* bare (111)-oriented rhodium surface, surface Rh atom (bonded to H and 9 Rh; level with the adsorbate-free surface's top heavy atom; one of 6 alike) beside reacted SiH3(NMe2) (split into C2H6NSi (on Rh) and 3 × H (on Rh)), coverage = 1.01/nm2: r²SCAN+rVV10 (remark: other products may be lower) length of the Rh–H bond 1.88 Å, shortest Rh–Rh bond 2.61 Å, longest Rh–Rh bond length 2.73 Å